Computed values

r2SCAN run on Ag2NiGeS4 (P1, No. 1) finished: electron density of states mass = 4.9 m_e, effective density of conduction states at 300 K = 2.7e+20 per cm³, distance to the next conduction band of its spin = 0.01 eV
r2SCAN run on Cu3ZnF8 (P1, No. 1) finished: electron effective mass = 22.00 electron masses
r2SCAN+rVV10 with HSE06 band edges run on trigonal Sb2Te (0001)/orthorhombic BaCu2Se2 (101) Schottky contact (remark: this method failed a lab check: a barrier's change between two metals on one substrate) finished: electron barrier = 0.96 eV, hole barrier = 0.73 eV
r2SCAN run on AgMgAsO4 (I-4, No. 82) finished: rms displacement at 298 K (Ag, c) = 0.174 Å, rms displacement at 298 K (Ag, perpendicular to c) = 0.130 Å, rms displacement at 298 K (Mg, c) = 0.115 Å, rms displacement at 298 K (Mg, perpendicular to c) = 0.100 Å, rms displacement at 298 K (As, c) = 0.103 Å, rms displacement at 298 K (As, perpendicular to c) = 0.095 Å